Computed values

| crystal | space group | case | observed | theory | result |
|---|---|---|---|---|---|
| Zn3SSe2 | Cc | As substituting for S, 1 in 6 | - | r2SCAN+D3(BJ) | calculated widest gap in the density of states around E$_F$ 1.811 eV; calculated energy of the lowest unoccupied state relative to the highest occupied state 0.000 eV |
| molybdenum gallium sulfide Mo$_4$GaS$_8$ | F-43m, cubic | selenium dopant on a sulfur site (3-fold site), x_Se = 12.5% | - | HSE12s | total magnetization of the cell 1 μB; largest on-site spin moment 0.264 μB |
| TiPd6In | P4/mmm | neutral In-on-Ti antisite, 32-atom cell, from the pure elements | - | r2SCAN meta-GGA | defect formation enthalpy ΔH$_f$ 1.1 eV |
| Mg-Ti-Ir compound MgTi$_2$Ir$_2$ | P4/mbm, tetragonal | (100) surface, film 11.1 angstroms in thickness | - | r2SCAN+SOC | electronic density of states near the Fermi level (within about 0.2 eV) 0.733 states/eV per atom |
| Mn2SCl2 | C2/m | neutral Mn vacancy, 30-atom cell | - | OFR2 | total magnetization of the cell 3 μB; largest on-site spin moment 4.358 μB |
| Au-Cu-Sn-Bi compound Au$_2$Cu$_2$SnBi | I4mm, tetragonal | nickel dopant on a gold site (next to 1 Au, 4 Bi, 4 Cu and 1 Sn), site fraction 1/10 | - | HSE06 hybrid DFT | substitution energy 0.1 eV |
| francium silver tin chloride FrAgSnCl$_6$ | P312, trigonal | - | - | HSE06 hybrid DFT | Hill-averaged shear modulus G$_H$ 3.81 GPa; Young's modulus E in the Hill approximation 10.36 GPa; single-crystal elastic constant C11 20.77 GPa; single-crystal elastic constant C12 13.22 GPa; single-crystal elastic constant C13 7.97 GPa; single-crystal elastic constant C33 14.67 GPa |
| V-Sn compound V$_2$Sn | I4/mmm, tetragonal | (101) surface, film 15.2 angstroms in thickness | - | r2SCAN meta-GGA | electronic density of states near the Fermi level (within about 0.2 eV) 0.793 states/eV per atom |
| lead sulfide Pb$_6$S$_5$ | C2/m, monoclinic | (110) surface, film 17.6 angstroms in thickness | - | DFT (PBEsol) | average nearest-neighbour interatomic distance 2.788 Å; vertical distance between the film's topmost and bottommost nuclei 16.27 Å; minimum nearest-neighbour distance 2.652 Å |
| lead titanium oxide PbTiO$_3$ | C2/c, monoclinic | tin dopant on a lead site (site 2 of 2), site fraction 1/8 | - | HSE06 hybrid DFT | calculated widest gap in the density of states around E$_F$ 3.511 eV; calculated energy of the lowest unoccupied state relative to the highest occupied state 3.511 eV |
| orthorhombic TlO$_4$Cl | Pnma, orthorhombic | - | formation enthalpy = -138 kJ/mol (orthorhombic, 298 K) | r2SCAN+rVV10 | heat of formation -0.4 eV per atom |
| calcium rhodium silver nitride Ca$_2$RhAgN | P4/mmm, tetragonal | - | - | BEEF-vdW | single-crystal elastic constant C33 260.4 GPa; single-crystal elastic constant C44 28.36 GPa; Voigt-Reuss-Hill Poisson ratio ν$_{VRH}$ 0.266; speed of sound (longitudinal, polycrystalline) 4.805 km/s; transverse wave speed c$_T$ in a polycrystalline solid 2.712 km/s; elastic Debye temperature θ$_D$ 330.8 K |